Crystal & Space group & System & Theory & Remark & Result \\
\hline
MgNi$_2$Al & P4/mmm & (110)-oriented surface, film thickness 8.1 Å & HSEsol & - & DOS within ~0.2 eV of E$_F$ 0.431 states/eV per atom \\
scandium digermanide (ScGe$_2$) & C2/c & - & r²SCAN & - & lattice parameter a 5.411 Å; unit cell dimension b 5.411 Å; cell length c 15.31 Å \\
HfAgAu$_7$ & Fmm2 & - & GGA-PBEsol & doubtful: the cell and its end members may not have kept one structure & formation energy referenced to the I4/mmm phases of HfAu$_8$ and HfAg$_8$ -14.68 meV per atom \\
Mo$_2$Pd$_3$ & I4/mmm & (101)-oriented surface, film thickness 8.1 Å & GGA-PBEsol & - & DOS within ~0.2 eV of E$_F$ 1.044 states/eV per atom \\
Zn$_2$In$_3$ & P4/mbm & (101)-oriented surface, film thickness 12.6 Å & HSE & doubtful & DOS within ~0.2 eV of E$_F$ 0.371 states/eV per atom \\
AlB2-type titanium diboride & - & Ge atom occupying a Ti lattice site, on 1 of 8 sublattice sites & DFT-LDA & doubtful: it includes the strain energy of another functional's geometry & energy of substitution 7.2 eV \\
In2Te2S3 & C2/m & - & DFT-LDA & doubtful: it includes the strain energy of another functional's geometry & formation energy referenced to the C2/m phases of In$_2$Te$_5$ and In$_2$S$_5$ -26.80 meV per atom \\
TiNi4 & I4/m & (110) surface, 11.9 Å film & r²SCAN & - & specific surface energy 2.7 J m-2 \\
Ta2CS2 & - & Nb substituting for Ta in a sheet, 1 in 14 & r²SCAN & - & E$_{vac}$ − E$_F$ 5.5 eV \\
Hf$_2$ZrCo$_3$ & P4/mmm & Cu atom occupying a Co lattice site (14-fold site), on 1 of 12 sublattice sites & r²SCAN & - & energy of substitution 0.7 eV \\
Zn2AlNO2 & Cmc21 & - & r²SCAN & - & lattice parameter a 9.462 Å; unit cell dimension b 5.530 Å; cell length c 5.169 Å \\
Ni2Al9 & P21/c & - & r²SCAN+SOC & - & DOS within ~0.4 eV of E$_F$ 0.314 states/eV per atom \\
Ca2ZrPt3Ge4 & P-4m2 & neutral Pt vacancy (8-fold site), 30-atom cell & GGA-PBEsol & - & DOS within ~0.4 eV of E$_F$ 0.478 states/eV per atom \\
KZrTe$_2$ & R3m & - & r²SCAN & - & calculated energy gap 0.0 eV \\
Y$_5$N & R-3m & (11-20)-oriented surface, film thickness 3.5 Å & GGA-PBEsol & - & E$_{vac}$ − E$_F$ 3.0 eV \\
Ti$_2$Si$_2$MoC$_5$ & P3m1 & Mg atom occupying a Ti lattice site (site 1 of 2), on 1 of 8 sublattice sites & r²SCAN & - & lattice parameter a 3.191 Å; cell length c 13.67 Å; avg. dopant–NN distance (4 neighbors) 2.175 Å; change in cell volume per atom 0.718 % \\